DFT results

PET-MAD-S 1.6 (machine-learned potential) predicts that Ca3Au2Zn2Sb4 (P-3m1) has a formation energy of -0.74 eV/atom.

HSE gives Cd$_{3}$Hg$_{2}$ZnTe$_{6}$ (P3m1, no. 156) a formation energy of -0.48 eV/atom.

r²SCAN+D3(BJ) gives La$_{2}$GeBr$_{2}$ (P$\bar{3}$m1, no. 164) a formation energy of -1.87 eV/atom.

r²SCAN gives ordered NiGe$_{0.25}$Si$_{0.75}$ (P4mm, no. 99) a formation energy of -0.32 eV/atom.

vdW-DF gives In$_{4}$GaScSb$_{6}$ (Pmm2, no. 25) (remark: doubtful: it includes the strain energy of another functional's geometry) a formation energy of -0.17 eV/atom.

MACE-MPA-0 (machine-learned potential) predicts that HfSn4S8Se2 (P3m1) (remark: doubtful: it includes the strain energy of another functional's geometry) has a formation energy of -0.58 eV/atom.

HSE predicts that Sc2Sb4O8BrCl (I4/mmm) (remark: doubtful: it includes the strain energy of another functional's geometry) has a formation energy of -2.01 eV/atom.

MS-B86bl gives CuPt4Ag3 (P3m1) (remark: doubtful: it includes the strain energy of another functional's geometry) a formation energy of 0.04 eV/atom.

r²SCAN predicts that Fe4Ni5 (I4/m) has a formation energy of 0.00 eV/atom.

TM predicts that Ca2MgSi2O7 (P-421m) has a formation energy of -3.07 eV/atom. As measured, it has a formation enthalpy of -902.3 kcal/mol (akermanite, single crystal, 298 K).

r²SCAN+rVV10 gives Ti$_{4}$MnMoNi$_{2}$ (P4/mmm, no. 123) a formation energy of -0.28 eV/atom.

rSCAN predicts that In2BiAs (P-4m2) (remark: doubtful: it includes the strain energy of another functional's geometry) has a formation energy of -0.19 eV/atom.

GGA-PBEsol gives WTeO$_{6}$ (P3, no. 143) a formation energy of -1.56 eV/atom.

MACE-MPA-0 (machine-learned potential) gives CdSnSi$_{2}$O$_{6}$ (R$\bar{3}$, no. 148) (remark: doubtful: it includes the strain energy of another functional's geometry) a formation energy of -2.13 eV/atom.

GGA-PBEsol gives FeAu (R$\bar{3}$m, no. 166) a formation energy of 0.26 eV/atom.

MACE-MPA-0 (machine-learned potential) gives In$_{3}$Al$_{2}$BSb$_{6}$ (P3m1, no. 156) a formation energy of 0.07 eV/atom.

GGA-PBEsol gives MgCd$_{3}$S$_{2}$Se$_{2}$ (R3m, no. 160) a formation energy of -0.76 eV/atom.

LDA gives Cu$_{2}$HgSnS$_{2}$Te$_{2}$ (C2, no. 5) (remark: doubtful: it includes the strain energy of another functional's geometry) a formation energy of -0.23 eV/atom.

SG4 predicts that Sn$_{4}$SSe$_{2}$Te (P4/mmm, no. 123) has a formation energy of -0.39 eV/atom.

r²SCAN+rVV10 predicts that C$_{6}$H$_{8}$N$_{3}$O$_{5}$Re (P$\bar{1}$, no. 2) (remark: doubtful: it includes the strain energy of another functional's geometry) has a formation energy of -0.60 eV/atom.

r²SCAN gives MnFe$_{5}$CoGe (Pm, no. 6) (remark: doubtful) a formation energy of -0.06 eV/atom.

r²SCAN+rVV10 gives Ge$_{3}$Cl$_{2}$Br$_{4}$ (P$\bar{3}$m1, no. 164) a formation energy of -0.79 eV/atom.

r²SCAN gives TiNiCuAl (P$\bar{3}$m1, no. 164) a formation energy of -0.44 eV/atom.

MACE-MPA-0 (machine-learned potential) gives La$_{2}$GaO$_{2}$ (I4/mmm, no. 139) a formation energy of -2.50 eV/atom.